According to B3LYP, tetragonal Cd$_2$MgSTe$_2$ (space group I$\bar{4}$m2) has a calculated widest DOS gap near the Fermi level E$_F$ of 2.344 eV and a calculated gap between the highest occupied and lowest unoccupied levels of 2.344 eV.
At the PBE+D3 level, an ultrathin sheet of AlB$_3$N$_4$ shows an electron affinity (EA) of 1.52 eV.
At the DFT-LDA level, neutral antisite Se on the Hg sublattice (next to 1 S and 3 Se) in trigonal Hg$_2$Cd$_4$SSe$_5$ (space group P3m1) (simulation box of 36 atoms) shows a calculated gap between the highest occupied and lowest unoccupied levels of 0.000 eV.
According to r2SCAN meta-GGA, Zr substituting for Nb (site 1 of 2) in KLiNb2O6 (space group C2) (1 in 6) has a substitutional energy of 0.75 eV.
At the optB88-vdW level, Cd3PbSe4 (space group Pm-3m) (remark: doubtful: the cell and its end members may not have kept one structure) shows a ΔE$_{mix}$ vs. Fm$\bar{3}$m PbSe and Fm$\bar{3}$m CdSe of 44.24 meV atom⁻¹.
Experimentally, bulk GaCuSe2 (I-42d) has a band gap of 1.6 eV. At the GGA-PBEsol level, chalcopyrite GaCuSe$_2$(110) surface (9.9 Å thick film) shows a calculated E$_g$ (direct) of 1.027 eV.
At the HSE03 level, the (11-20) surface of In5P2AsSb2 (space group R3m) (8.7 Å film) shows an electron affinity (EA) of 3.81 eV.
According to GGA-PBE, the neutral Mn vacancy in Ruddlesden-Popper MnSr$_2$O$_4$ (28-atom cell, μ$_i$ = μ$_i$(pure element)) has an E$_{form}$ of 8.25 eV.
According to GGA-PBE, a Bi-for-Ge substitution in monoclinic GeSiN$_2$O (space group Cm) (doped with 25% bismuth) has a total spin magnetic moment of the cell of 0.999 μ_B and a maximum local spin moment of 0.250 μ_B.
At the GGA-PBE level, beta-AlNaO$_2$(010) surface (10.6 Å thick film) shows an electron affinity (EA) of 2.62 eV.
At the GGA-PBE level, monoclinic InAgI$_4$ (space group P2/m) shows a hole effective mass (harmonic mean over directions) of 0.834 m₀.
At the GGA-PBEsol level, a C-for-N substitution in tetragonal AlGa$_2$ScN$_4$ (space group P$\bar{4}$2m) (doped with 6.25% carbon) shows a total spin magnetic moment of the cell of 1 μ_B and a maximum local spin moment of 0.349 μ_B.
At the PBE+D3(BJ) level, a Sc-for-Nb substitution in hexagonal WNbS$_4$ (space group P$\bar{6}$m2) (1/4 substitution) shows a N(E) within ~0.4 eV of E$_F$ of 0.274 states/eV per atom.
At the GGA-PBEsol level, orthorhombic WTaO$_4$(100) surface (space group Cmmm) (10.5 Å thick film) shows a surface energy γ of 1.61 J/m2.
According to GGA-PBE, a neutral K interstitial in monoclinic ordered KCl$_{0.6}$Br$_{0.4}$ (space group C2/m) (30-atom cell, μ$_i$ = μ$_i$(pure element)) (remark: doubtful) has an E$_{form}$ of 2.30 eV.
According to r2SCAN meta-GGA, Sn substituting for As (next to 4 Al) in InAlAsSb (space group P3m1) (11.1% Sn) (remark: doubtful: the moment doesn't fit the electron count, so bands are partly filled on this k-mesh) has a calculated gap between the highest occupied and lowest unoccupied levels of 0.000 eV.